r2SCAN+rVV10 gives wurtzite GaN with Gd on 8.33% of the cation sites ((0001) film at 0% biaxial strain, one quasi-random Ga44Gd4N48 cell, single domain) (remark: not checked against measurements) a piezoelectric coefficient e33 of 1.04 C/m2, a piezoelectric coefficient e31 of -0.50 C/m2, a piezoelectric coefficient e15 of -0.32 C/m2 and a clamped-film piezoelectric coefficient e31,f of -0.83 C/m2.